Computed values

AgGeSiP₃ (Cm), neutral vacant silver site (VAg)
functional: r2SCAN
vacancy-induced change in total magnetic moment: 0.00 μB

MoO(OH) (Pnma), neutral vacant molybdenum site (VMo)
functional: r²SCAN+U
vacancy-induced change in total magnetic moment: 0.00 μB

YBi₁₁W₄Te₄O₄₂ (P1), neutral vacant oxygen site (VO)
functional: r²SCAN+U
vacancy-induced change in total magnetic moment: 0.00 μB

B₁₁C₁₂N₉ (P-6m2), neutral vacant nitrogen site (VN)
functional: r2SCAN
vacancy-induced change in total magnetic moment: 1 μB

Li₄Mg₂SiTe₂ (P-3m1), neutral vacant tellurium site (VTe)
functional: r2SCAN
vacancy-induced change in total magnetic moment: 0.00 μB

BaHgO₂ (P6₃/mcm), neutral vacant mercury site (VHg)
functional: r²SCAN+rVV10
vacancy-induced change in total magnetic moment: 0.00 μB

NaSr2Ir6Be2B4 (Fddd), neutral Sr vacancy
functional: r2SCAN
vacancy-induced change in total magnetic moment: 0.00 μB

Hf2AlN MAX phase (P63/mmc), neutral Al vacancy
functional: r2SCAN
vacancy-induced change in total magnetic moment: 0.00 μB